PtPdTe3Se, neutral Te vacancy (site 1 of 3) in a sheet, 24-atom cell, from the pure elements; r2SCAN+rVV10; formation energy 1.47 eV